DFT results

Crystal; Symmetry; Case; Theory; Remark; Eigenvalue of A(²⁹Si) closest to zero [MHz]; ²⁹Si A-tensor principal component of second-largest magnitude [MHz]; ²⁹Si principal hyperfine coupling constant of largest magnitude [MHz]
alpha-quartz SiO2; P3221; C on O's site next to C on O's site, charge +1, spin 1/2, about C1 symmetry, nucleus: Si with 3 O at 1.59 to 1.60 Å and 1 C at 1.88 Å, 3.08 Å from the atom with the most spin; HSE06; "this charge is never the stable one; the isotropic part lacks core polarization"; -79.7; -79.9; -104